1. CaCu2Sn2 (Cmcm): DFT (PBEsol) enthalpy of formation -0.3 eV atom⁻¹
2. AuSr4Zn3 (Pmm2, #25), -3% biaxial strain in the (001) plane: HLE17 DOS within ~0.2 eV of E_F 0.757 states/eV per atom
3. Sc2SeTe2 (R-3m, #166): rVV10 atomic volume 28 Å³ per atom
4. Nb2S2SeTe, nanosheet: DFT-LDA DOS within ~0.2 eV of E_F 0.802 states/eV per atom